ZnIn5As5Sb [Fmm2, No. 42], middle dopant–dopant configuration | r2SCAN (remark: doubtful: the reference from which the result counts may be unsound) | pair association energy (negative favors association): -0.048 eV
Zr13Re2Te12 [P1, No. 1], closely spaced dopants | r²SCAN+D3(BJ)-ATM+SOC (remark: doubtful: it includes the strain energy of another functional's geometry) | pair association energy (negative favors association): 1.154 eV
Ga7AlSiAs7 [P1, No. 1], far configuration | SOGGA (remark: doubtful: it includes the strain energy of another functional's geometry) | pair association energy (negative favors association): 0.158 eV
W2Mo2Si6GeC9 [Cm, No. 8], far configuration | PBEsol (remark: doubtful: the reference from which the result counts may be unsound) | pair association energy (negative favors association): -0.052 eV
ordered Hf0.25Zr1.75S [P-3m1, No. 164], middle dopant–dopant configuration | LDA (remark: doubtful: it includes the strain energy of another functional's geometry) | pair association energy (negative favors association): -0.002 eV
Ca10InHg5 [Cm, No. 8], middle dopant–dopant configuration | LDA (remark: doubtful: it includes the strain energy of another functional's geometry) | pair association energy (negative favors association): -0.017 eV
Ta9MoNb2C6 [Cm, No. 8], closely spaced dopants | PBEsol (remark: doubtful: the reference from which the result counts may be unsound) | pair association energy (negative favors association): 0.081 eV
Ba7YAu2Ga2 [I4/mmm], close pair | SevenNet-0 (machine-learned potential) | pair association energy (negative favors association): -0.090 eV
Cd4P7Te [P1, No. 1], middle dopant–dopant configuration | rev-vdW-DF2 (remark: doubtful: it includes the strain energy of another functional's geometry) | pair association energy (negative favors association): -0.703 eV
K8CaSe9 [Cm, No. 8], far configuration | r2SCAN (remark: doubtful) | pair association energy (negative favors association): -0.717 eV
Ge23Se [P1, No. 1], middle dopant–dopant configuration | rev-vdW-DF2 (remark: doubtful: it includes the strain energy of another functional's geometry) | pair association energy (negative favors association): -0.149 eV
Ta3Re3S11Cl [P1, No. 1], middle dopant–dopant configuration | r²SCAN+D3(BJ) (remark: doubtful: the reference from which the result counts may be unsound) | pair association energy (negative favors association): 0.658 eV